## intermetallic LuPb3 (space group Pm-3m, No. 221), (111) surface
r²SCAN results
work function: 3.82 eV

## PrIr2Si2 (space group Pnma), (100) surface
r²SCAN results
work function: 3.04 eV

## Ta2VRe2 (space group I4/mmm), (105) surface
r²SCAN results
work function: 4.82 eV

## strontium iridium antimonide (SrIr2Sb2) (space group P4/nmm, No. 129), (201) surface
r²SCAN results
work function: 3.50 eV

## intermetallic Hf2IrAl3 (space group R-3m, No. 166), (11-23) surface
r²SCAN results
work function: 4.14 eV

## intermetallic KHg2 (space group Imma, No. 74), (103) surface
r²SCAN results
work function: 2.89 eV

## Ti2CoRu2IrAl2 (space group R3m), (11-20) surface, no spin
r²SCAN results
work function: 4.57 eV

## 2H-Ag, (10-11) surface
r²SCAN results
work function: 4.24 eV
experiment: Ag (Fm-3m): work function 4.64 eV

## ZrGeSi (space group Cmcm, No. 63), (041) surface
r²SCAN results
work function: 4.61 eV

## Zr5Mo (space group C2/m), (31-1) surface
r²SCAN results
work function: 3.12 eV

## HoScZn (space group Pnma), (100) surface
PBEsol results
work function: 3.65 eV

## niobium oxide (NbO2) (space group P2_1/c, No. 14), (011) surface
r²SCAN results
work function: 3.67 eV

## CaMnB4 (space group Pbam), (101) surface
r²SCAN results
work function: 3.74 eV

## manganese iron silicide (MnFeSi2) (space group P2_1, No. 4), (100) surface
r²SCAN results
work function: 4.51 eV

## intermetallic LuRh2In (space group Fm-3m, No. 225), (210) surface
r²SCAN results
work function: 3.66 eV

## CsCl-type MgAg, (211) surface
r²SCAN results
work function: 3.69 eV